First-principles data

When the reaction O-H* + Hf(NO3)4 → O-Hf(NO3)3* + HNO3 on amorphous Al2O3 surface bearing 7.2 OH groups per nm² (1.11 nm² supercell, gas pressure 10 Pa) is calculated with transition-state theory on r²SCAN+rVV10 (remark: this method missed its lab check on sticking probabilities; one patch of a glass that a learned potential made; other bonds change too; the slab has a lower form), the decadic logarithm of the reverse reaction rate constant, k in s⁻¹, at 250 °C is 10.7 and the lg of the reactive collision probability at the surface at 250 °C is 0.0.
We ran a collision-limit estimate on CCSD(T)//PBE0-D3(BJ) on the gas-phase reaction AlH2(OtBu) → AlH(OtBu) + H (remark: not checked against measurements) and found that its upper-limit estimate of log10(k∞ / s⁻¹) at T = 200 °C is -22.3, its upper-limit estimate of log10(k∞ / s⁻¹) at T = 300 °C is -15.5 and its upper-limit estimate of log10(k∞ / s⁻¹) at T = 400 °C is -10.7.
We ran GGA-PBEsol on wz-GaN with a cation-site La concentration of 41.7% (fully relaxed, single Ga28La20N48 SQS) (remark: not checked against measurements) and found that its a-axis length is 3.540 Å and its c is 5.532 Å.
When the gas-phase reaction CH3C(CH2)NH2 → CH2C(CH2)NH2 + H is calculated with rev-vdW-DF2//PBE0-D3(BJ) (remark: not checked against measurements), the ΔH_rxn at 298 K is 368.1 kJ/mol.
We ran PW6B95-D3(BJ)//ωB97X-D3(BJ) on the gas-phase oxidative addition Ru(chd)(CO)2 + SiH2Cl2 → RuH(SiHCl2)(chd)(CO)2 (chd: 1,3-cyclohexadiene) (remark: the same calculation in ωB97M-V missed its lab check on transition metals' reaction enthalpies; a species has a lower, rearranged form; the bond is only partly broken in the product) and found that its heat of reaction ΔH at 298 K is -119.4 kJ/mol.
We ran B2GP-PLYP-D3(BJ)//ωB97X-D3(BJ) on the dissociative attachment process e + C6F14 → F + CF3CF2CF2CF2CF2CF2⁻ in the gas phase (parent molecule: perfluorohexane) (remark: not checked against measurements) and found that its 0 K thermochemical limit for the reaction is 3.13 eV.
When GaN(0001) having three Ga–OH and one Ga–H2O per four top-layer Ga atoms, with 2.9 Ga–OH per nm² then converted to Ga–Br (periodic surface cell, 1.05 nm² in area) is calculated with r²SCAN+rVV10 (remark: a rebuilt layer, which a real surface needn't reach; from a provisional projection; the polar slab has an unscreened field; the starting surface has a lower form), the average Br–Ga ICOHP of added Br bonded to 1 Ga is -6.32 eV and the mean Br-Ga bond order (ICOBI) for added Br bonded to 1 Ga is 0.88.
When H2O + Ti(OH)2(OOH)(NHTi(OH)3) → Ti(OH)3(OOH) + Ti(OH)3(NH2) (in water) (1 M undissociated species in pure water, implicit solvent only) is calculated with PBE0-D3(BJ)/SMD//B3LYP-D4 (remark: checked against only a few measurements), the reaction Gibbs energy ΔrG at 25 °C is -39.0 kJ/mol.